Calculated properties

Task: estimate the SCAN+rVV10 result for a Cl atom occupying a Br lattice site (ClBr) (4-fold site) in Na₂FeBr₄ (Cmmm) (1 of 16 replaced) (remark: doubtful).
Answer: theoretical max. energy gap near E_F 0.899 eV

Q: What does HSE06 give for a (0 1 0)-oriented surface of TiCo₆Al₅ (Cmmm) (18.1-Å-thick slab) (remark: doubtful: it includes the strain energy of another functional's geometry)?
A: The surface energy γ is 2.1 J/m^2.

Task: estimate the r²SCAN result for Ti6CrMnIr4 (Amm2).
Answer: mean atomic volume 14 Å³/atom

Q: What does HSE06 give for a (010)-cut slab of Au₂Ag₆Sb (~13 Å thick, indexed on the ordered crystal's axes, outermost Ag replaced by Cd)?
A: The work function Φ is 3.9 eV.